First-principles data

CH3OH* → CH3* + OH* elementary step on ruthenium (10-15) with 1.2 1,3-cyclohexadiene molecules per square nanometre, 1.69 nm² cell, chd: 1,3-cyclohexadiene by RPBE//rev-vdW-DF2 (remark: the clean surface was searched harder than the layer; the clean surface's cell may differ in width) => ΔE_a,app (covered − clean), with gas-phase reference states 0.45 eV